- Cu₂LaO₄Sb₂Se₂ (Fmmm, #69), Ni at the Cu position (NiCu), substituted fraction x = 1/6: rVV10 (remark: doubtful: it relaxed to a cell whose proportions differ from the given one's by over 8%) substitution energy 0.15 eV
- NbGe₂ (niobium digermanide) (P3₂12, #153), Mn at the Nb position (MnNb), substituted fraction x = 1/9: HISS density of states within about 0.4 eV of the Fermi level 0.266 states/eV per atom, spin polarisation near the Fermi level 4.91 %, largest spin moment on one atom 4.069 μB
- PtNb2Se6 (C2/m), neutral Se vacancy (site 1 of 3), 27-atom cell, from the pure elements: rVV10 formation energy 2.49 eV
- Ba₂IrO₄ (barium iridium oxide) (I4/mmm, #139), C at the O position (CO) (next to 1 Ir), substituted fraction x = 1/20: HSE06 hybrid DFT density of states within about 0.4 eV of the Fermi level 0.282 states/eV per atom
- Fe5Ir (P4/mmm), (101) surface, 8.0 Å film: r2SCAN meta-GGA net magnetic moment 2.61 μB per atom
- Zr₂AlC (zirconium aluminum carbide) (R3̄m, #166), neutral Zr monovacancy (VZr), cell size N_atoms = 28: r2SCAN meta-GGA mean outward shift of the defect site's first shell of neighbours 0.137 Å, largest shift of a host atom 0.138 Å
- Sc6IrCo5 (Cmmm), (010) surface, 19.7 Å film: r²SCAN+rVV10 net magnetic moment 0.16 μB per atom
- AlGe₂Ni₂Si (P1, #1): DFT (PBEsol) volume 13.8 Å³ per atom
- MgCd₂Zn₄S₇ (magnesium cadmium zinc sulfide) (Cm, #8): rVV10 calculated widest gap near the Fermi level 1.621 eV, calculated gap between filled and empty levels 1.621 eV
- intermetallic Y₄Ag₃Zn (P4/mmm, #123), Ga at the Zn position (GaZn), substituted fraction x = 1/4: r2SCAN meta-GGA density of states within about 0.4 eV of the Fermi level 0.713 states/eV per atom
- CaF2-type nickel disilicide, Na at the Ni position (NaNi), substituted fraction x = 1/8: r²SCAN+rVV10 density of states within about 0.4 eV of the Fermi level 0.253 states/eV per atom
- TiMo₃S₈ (titanium molybdenum sulfide) (Pmm2, #25), neutral S monovacancy (VS) (site 1 of 4), cell size N_atoms = 24: r²SCAN+D3(BJ)-ATM density of states within about 0.4 eV of the Fermi level 0.205 states/eV per atom
- W3MoS6Se2 (P-6m2), neutral S interstitial, 36-atom cell, from the pure elements: PET-OMat-S (machine-learned potential) (remark: doubtful: it includes the strain energy of another functional's geometry) formation energy 1.81 eV
- X2-Y2SiO5 (C2/c), Sr substituting for Y (6-fold site), 1 in 8: r2SCAN meta-GGA lattice constant a 14.51 Å, lattice constant b 6.822 Å, lattice constant c 10.34 Å, mean distance from the doped site to its 6 nearest neighbours 2.472 Å, change in volume per atom 1.490 %
- intermetallic HfTaFe₄ (F4̄3m, #216), neutral Ta on the Fe site (TaFe), cell size N_atoms = 24: r2SCAN meta-GGA density of states within about 0.4 eV of the Fermi level 0.716 states/eV per atom, spin polarisation near the Fermi level 8.15 %, net spin moment of the cell 27.05 μB, largest spin moment on one atom 2.364 μB
- Mg₄VO₅ (magnesium vanadium oxide) (I4/m, #87), (001) face, 8.5 Å thick film: HSE06 hybrid DFT (remark: not the ground state) ionization potential 2.84 eV
- Al₃As₅In₃P (Pm, #6), Zn at the Al position (ZnAl) (next to 3 As and 1 P), substituted fraction x = 1/6: DFT (PBEsol) substitution energy 0.98 eV
- ordered Mg₀.₇₅Cd₀.₂₅O (Cmmm, #65): r2SCAN meta-GGA lattice constant a 6.186 Å, lattice constant b 8.719 Å, lattice constant c 3.070 Å
- intermetallic Co₃Al (Fm3̄m, #225), (110) face, 7.9 Å thick film: WC net magnetic moment 0.99 μB per atom
- intermetallic Mn₂Fe₅Co (I4mm, #107): DFT (PBEsol) bulk modulus 240 GPa
- TaPtSe₅ (tantalum platinum selenide) (Cmcm, #63), 2D form, 2-layer: rev-vdW-DF2 density of states within about 0.2 eV of the Fermi level 0.258 states/eV per atom
- Ta (tantalum) (P6₃/mmc, #194), (0001) face, 13.7 Å thick film: spline MEAM (force field) surface energy 3.93 J/m² [observed: Ta (Im-3m): mean surface energy 2.5 J/m² (solid-vapor, at the melting point)]
- intermetallic La₂CuGa₄Al₃ (C222, #21), Sn at the Ga position (SnGa) (site 2 of 3), substituted fraction x = 1/12: DFT-LDA (remark: doubtful: it includes the strain energy of another functional's geometry) substitution energy 0.87 eV
- SrSnS₃ (strontium tin sulfide) (Cmcm, #63), Sb at the S position (SbS) (5-fold site), substituted fraction x = 1/18: PBEsol+D3(BJ) (remark: doubtful: the moment doesn't fit the electron count, so bands are partly filled on this k-mesh) net spin moment of the cell 0.777 μB, largest spin moment on one atom 0.215 μB
- intermetallic YAl (Pm3̄m, #221), Ta at the Y position (TaY), substituted fraction x = 1/16: r2SCAN meta-GGA lattice constant a 3.574 Å, mean distance from the doped site to its 8 nearest neighbours 2.927 Å, change in volume per atom -2.054 %
- intermetallic WCuAl (P3₁12, #151), (0001) face, 6.4 Å thick film: r²SCAN+SOC (remark: doubtful: it includes the strain energy of another functional's geometry) surface energy 1.81 J/m²
- Pd₃Si₄ (palladium silicide) (C2/m, #12): r2SCAN meta-GGA (remark: doubtful: two programs disagree under PBEsol) refractive index at 193 nm 1.695
- SrNbO₃ (strontium niobium oxide) (R3̄c, #167), (112̄0) face, 5.7 Å thick film: HSE06 hybrid DFT (remark: doubtful: it includes the strain energy of another functional's geometry) surface energy 1.26 J/m²
- Mg2YIn3 (C2/m): r2SCAN meta-GGA density of states within about 0.4 eV of the Fermi level 0.376 states/eV per atom
- Sr₂Ag₄BiSb₃ (strontium silver bismuth antimonide) (C222, #21), Si at the Sb position (SiSb) (4-fold site), substituted fraction x = 1/9: DFT (PBEsol) density of states within about 0.4 eV of the Fermi level 0.261 states/eV per atom
- MgRhCoSi (magnesium rhodium cobalt silicide) (F4̄3m, #216): r²SCAN+rVV10 density of states within about 0.2 eV of the Fermi level 0.387 states/eV per atom, mean Fermi velocity 3.537 10⁵ m/s
- Al₂Cu₂S₃Te (C2, #5), As at the Te position (AsTe), substituted fraction x = 1/4: r2SCAN meta-GGA lattice constant a 11.99 Å, lattice constant b 5.461 Å, lattice constant c 5.459 Å, mean distance from the doped site to its 4 nearest neighbours 2.383 Å, change in volume per atom -1.303 %